First-principles data

[ωB97M-V//ωB97X-D3(BJ)] gas-phase dissociative ionization e⁻ + ZnCl(dmp) → ZnCl⁺ + dmp + 2 e⁻, dmp: 3-dimethylaminopropyl (remark: not checked against measurements): thermochemical threshold energy at 0 K = 12.47 eV
[r2SCAN] amorphous InGaZnO4 (cooled at 3 K/ps), Zn atom (bonded to 5 O; 3.60 Å from the defect) at interstitial H (charge -1; as H on metal; nearest metals Zn at 1.8 Å, In at 2.0 Å, In at 2.4 Å, Ga at 2.7 Å and Ga at 2.7 Å) (remark: not checked against measurements; a learned potential made the glass; usually not the lowest form at this charge; without the cell's charged background, about 0.2 eV higher per unit of positive charge; with the core hole its sign may differ): initial-state Zn 1s binding-energy shift (relative to its element's mean in the defect-free film) = -0.35 eV, initial-state Zn 1s binding-energy shift (relative to the same atom without the defect) = -0.12 eV
[PBEsol] Hf0.5Zr0.5O2:Ti (Pca2₁, Ti on 3.12% of cation sites), σ = 0, Zr16Hf15TiO64 SQS (one configuration), monodomain, direction 1 = longest axis, direction 3 = +P defined from the fluorite structure (remark: not checked against measurements): elastic constant C11 = 361 GPa, elastic constant C22 = 382 GPa, elastic constant C33 = 371 GPa, elastic constant C23 = 124 GPa, elastic constant C13 = 106 GPa, elastic constant C12 = 140 GPa
[r2SCAN + a Boltzmann size-effect model] intermetallic Cu2Al3 (#164), (10-11) single crystal, in-plane transport perpendicular to [-12-10], fully diffuse surface scattering (p = 0) (remark: not checked against measurements; its bulk resistivity comes from a calculation that missed its lab check): square-wire resistivity at 295 K (5 nm wide) = 34.6 μΩ cm, square-wire resistivity at 295 K (10 nm wide) = 20.9 μΩ cm, square-wire resistivity at 295 K (20 nm wide) = 13.9 μΩ cm
[r2SCAN+rVV10] H2O adsorbed on hydroxylated wurtzite ZnO(10-10), with 3.0 terminal OH, 3.0 bridging OH and 3.0 H2O per nm², 0.75 intact molecules per nm²: net Bader charge on the adsorbate = 0.00 e, vacuum level shift on adsorption = 0.12 eV
[RPBE on rescaled r2SCAN geometries] titanium silicide (TiSi2) (#70), unsupported (001) film with a thickness of 1.07 nm, made, slab of 5 atomic planes plus an ordered array of 5.1 oxygen adatoms per nm² on the upper face, indexed with a shortest and c longest (remark: this method missed its lab check on elements' work functions): work function (mean of the top and bottom faces) = 3.71 eV
[rev-vdW-DF2] adlayer of chd on Al-terminated RuAl(100), 1.61 nm² cell, chd: 1,3-cyclohexadiene (remark: not checked against measurements): mean adsorption energy per adsorbate (negative if bound) (0.6 per nm²) = -1.76 eV, mean adsorption energy per adsorbate (negative if bound) (1.2 per nm²) = -1.80 eV, mean adsorption energy per adsorbate (negative if bound) (1.9 per nm²) = -1.80 eV, mean adsorption energy per adsorbate (negative if bound) (2.5 per nm²) = -1.80 eV
[ωB97M-V/SMD//B3LYP-D4 with no outer waters] Pt(C3H4N2)(OH)(H2O)2⁺ (aq), square planar, singlet, ligand bound by 1 ring N, protonated at ring N; ligand, in any protonation state: imidazole: intrinsic atomic orbital charge on Pt = 0.85 e, intrinsic atomic orbital charge on the imidazole ligand = 0.33 e, intrinsic atomic orbital charge on the hydroxide ligand = -0.57 e, mean intrinsic atomic orbital charge per water ligand = 0.19 e, intrinsic atomic orbital charge on the most positive H = 0.449 e
[r2SCAN] Al vacancy on the Al-terminated (001) surface of Os2Al3-type Ru2Al3, most stable bulk-truncated termination (remark: not checked against measurements; uses lower magnetic states in which it wasn't relaxed): Vineyard attempt frequency = 11 THz, magnitude of the saddle's imaginary frequency = 3.6 THz
[ωB97M-V//r2SCAN+rVV10 with a CCSD(T) cluster correction] (0001)-oriented β-Si3N4 with a mixed surface termination of F (6.0 per nm²) and NH (6.0 per nm²), etch step (*N)SiF3 + *Si-F → *N-*Si + SiF4(g), where the two that stay were already bonded before the step (SiF4 leaving, with a neighbour's F; once the site has reacted with 2 HF), in-plane supercell area: 1.50 nm2 (remark: r2SCAN+rVV10 missed its lab check on desorption; the product is barely a minimum): desorption energy of the gaseous product = 0.44 eV
[LDA] untwisted (0°) GaSe bilayer with AbbA BccB interlayer registry, anion positions in capital letters, lowest atomic plane first (remark: not checked against measurements): valence band maximum relative to the vacuum above = -5.623 eV, conduction band minimum relative to the vacuum above = -4.047 eV
[RPBE] the Σ17 (334)[1-10] symmetric tilt grain boundary in CsCl-type NiAl (remark: not checked against measurements): grain boundary energy = 0.912 J/m²
[a collision-limit estimate on CCSD(T)//PBE0-D3(BJ)] gas-phase reaction TaF5(NH2Me) → TaF5 + MeNH2 (remark: not checked against measurements): log10 of an upper bound on the high-pressure rate constant in s⁻¹ (200 °C) = 1.7, log10 of an upper bound on the high-pressure rate constant in s⁻¹ (300 °C) = 4.5, log10 of an upper bound on the high-pressure rate constant in s⁻¹ (400 °C) = 6.4
[r2SCAN] N-doped (11-24)[1-100] symmetric tilt grain boundary in hcp Ru, interstitial site, solute coverage 1.55 atoms/nm²: shortest N-Ru distance = 1.90 Å, Bader charge of the N solute = -1.02 e, expansion normal to the boundary, relative to the clean one = 0.07 Å
[PBEsol] fluorite-type CoSi2 (#225), Ni(Co) (remark: not checked against measurements): relaxation volume = 0.8 Å³, slope of the formation energy with tensile biaxial strain in the (001) plane = -7 meV/%, slope of the formation energy with tensile strain under uniaxial stress along [100] = -2 meV/%
[ωB97M(2)//PBE0-D3(BJ)] gas-phase reaction AlH2(iPr-amd) → AlH2(CH3) + CH3CH(CH3)NCNCH(CH3)CH3, iPr-amd: N,N'-diisopropylacetamidinate (remark: not checked against measurements): reaction enthalpy at 298 K = 269.4 kJ/mol